DFT results

La₃Cu₂Sb₄ (I4̄2d, No. 122) | r²SCAN | bulk modulus 66 GPa
Ba₂La₈Al₂Sb₂O₃ (P4/mmm, No. 123) | r2SCAN+rVV10 | bulk modulus 59 GPa
NaSc(CO₃)₂ (R3̄, No. 148) | r²SCAN | bulk modulus 61 GPa
GaCrO₃ (C2/c, No. 15) | r2SCAN+U | bulk modulus 192 GPa
LiMgZnBeScSe5 (Pm) | r²SCAN | bulk modulus 56 GPa
HgPt₄Te₃ (Pm, No. 6) | r²SCAN | bulk modulus 48 GPa
Ni₅Ta₃O₁₂ (R3̄, No. 148) | r2SCAN+U | bulk modulus 182 GPa
BaBr₂ (P3̄m1, No. 164) | r2SCAN+rVV10 | bulk modulus 13 GPa; vs experiment: BaBr2 (Pnma): bulk modulus = 38.6 GPa
La2InO2 (I4/mmm) | r2SCAN+rVV10 | bulk modulus 58 GPa
K₃Zr₈O₈N₄ (P3̄m1, No. 164) | r²SCAN | bulk modulus 124 GPa
Nb₄Pt₄In₃Ga (I4̄2m, No. 121) | r2SCAN+rVV10 | bulk modulus 173 GPa
Ta4VC5 (I4/m) | r²SCAN | bulk modulus 314 GPa
Ta₁₂InGa₃SnC₈ (P3m1, No. 156) | r²SCAN | bulk modulus 209 GPa
LuZr₂As₃ (P6₃/mmc, No. 194) | r²SCAN | bulk modulus 110 GPa
ZrTiFeNiSb₂ (R3m, No. 160) | r2SCAN+rVV10 | bulk modulus 148 GPa
W2NiPt3 (Pm) | r²SCAN | bulk modulus 305 GPa